Calculated properties

| formula | space group | case | measured | method | remark | result |
|---|---|---|---|---|---|---|
| Ta$_3$Nb$_4$ | R3m | - | - | SevenNet-0 (machine-learned potential) | - | mean atomic volume 18.3 Å3/atom |
| Sn$_2$PtS$_3$Se$_3$ | P3m1 | +0.8% (0001) biaxial strain | - | SCAN0 | - | theoretical E$_g$^dir 2.800 eV |
| ordered ZrVS$_{3.5}$Se$_{0.5}$ | Cm | - | - | DFT-r2SCAN | - | average DOS within approximately ±0.4 eV of the Fermi level 0.291 states/eV per atom; electron spin polarization in an energy window around E$_F$ 83.89 %; maximum spin magnetic moment on a single atom 1.259 Bohr magnetons |
| Hf$_8$Cr | I4/mmm | - | - | PET-OMat-S (machine-learned potential) | without LO-TO splitting | top zone-centre optical mode 180 cm⁻¹ |
| BaTa$_3$O$_8$ | P2$_1$/m | - | - | DFT-r2SCAN | doubtful: it includes the strain energy of another functional's geometry | formation enthalpy -3.01 eV per atom |
| BaRhSeO$_6$ | P312 | in the BaRhTeO$_6$ lattice | - | DFT-PBEsol | - | magnetic moment per atom 0.11 μB per atom |
| Ta$_2$CoAl$_3$ | P6$_3$/mmc | - | - | mBEEF | - | average DOS within approximately ±0.4 eV of the Fermi level 0.630 states/eV per atom |
| Rh$_5$PtNi$_4$ | P3m1 | uniaxially strained by -3.6% along [0001] | - | HSE12 | doubtful: the cells may be in different spin or electronic states, so their differences needn't come from the stated change | magnetic moment per atom 0.91 μB per atom |
| La$_7$YO$_{12}$ | Pm | -0.8% (001) biaxial strain | - | DFT-r2SCAN | - | strain energy E$_s$ 1.530 meV/atom; mean in-plane stress σ$_∥$ (positive = tensile) -1.798 GPa |
| Zn$_2$CdS$_3$ | Cmc2$_1$ | - | - | DFT-r2SCAN | - | conduction-band effective mass 0.18 m0 |
| ordered Sn$_{0.4}$Ge$_{0.6}$Te | Immm | - | - | PET-OMAD-S (machine-learned potential) | without LO-TO splitting | top zone-centre optical mode 138 cm⁻¹ |
| Ag$_2$CuSiTe$_4$ | I$\bar{4}$2m | - | - | MACE-MPA-0 (machine-learned potential) | - | mean atomic volume 29.8 Å3/atom |
| iodine pentafluoride | Cmc2$_1$ | at 4 gigapascals | - | evGW0@PBEsol | - | theoretical E$_g$^dir 8.251 eV |
| Pd$_9$AuSn$_2$ | P$\bar{3}$m1 | - | - | AM05 | - | theoretical E$_{gap}$ 0.00 eV |
| Fe6NO | R-3 | - | - | PBEsol+SOC | - | magnetic moment per atom 1.45 μB per atom |
| YCd2Al2 | I4/mmm | - | - | DFT-HSE06 | - | formation enthalpy -0.23 eV per atom |
| CdAl2GeO6 | P-3m1 | - | - | MACE-MPA-0+D3(BJ) (machine-learned potential) | - | mean atomic volume 10.9 Å3/atom |
| magnesium phosphide | C2/m | -2.4% (001) biaxial strain, out-of-plane dimension fixed | unstrained Mg3P2 (Ia-3): band gap = 1.6 eV (approximate value) | DD-PBE0 | - | theoretical E$_{gap}$ 1.98 eV |
| scandium bismuthide | P2$_1$3 | - | - | vdW-DF-cx | doubtful: it includes the strain energy of another functional's geometry | formation enthalpy -0.63 eV per atom |
| AlB$_5$N$_6$ | P3m1 | -3.6% (10$\bar{1}$0) biaxial strain, out-of-plane dimension fixed | - | GFN1-xTB (tight binding) | - | theoretical E$_{gap}$ 1.37 eV |
| Ba$_2$Mg$_4$CoPt | Pm | - | - | SOGGA11 | doubtful: it includes the strain energy of another functional's geometry | configurational energy relative to the ordered Amm2 structure containing 67% unlike pairs -0.966 meV/atom |
| UHg$_2$ | P6/mmm | - | - | DFT-PBEsol | - | magnetic moment per atom 1.06 μB per atom |
| Y$_2$IrCo$_3$ | R$\bar{3}$m | - | - | DFT-PBEsol | doubtful: it relaxed to a cell whose proportions differ from the given one's by over 8%; without LO-TO splitting | top zone-centre optical mode 254 cm⁻¹ |
| Rb$_2$LiAsF$_6$ | Fm$\bar{3}$m | uniaxial [001] strain of -3.6%, laterally clamped | - | DFT-HSE06 | - | theoretical E$_g$^dir 6.320 eV; directionally averaged hole effective mass (harmonic mean) 2.252 m0; strain energy E$_s$ 3.627 meV/atom; uniaxial stress (tension positive) -2.368 GPa |